{"compound": "Cd3(BO3)2", "space_group": "P-1", "method": "HSE06", "computed least direct gap [eV]": 3.59, "computed band gap with spin-orbit coupling [eV]": 3.35}
{"compound": "Rh2Sn3", "space_group": "P6_3/mmc", "method": "r2SCAN", "bulk modulus [GPa]": 126}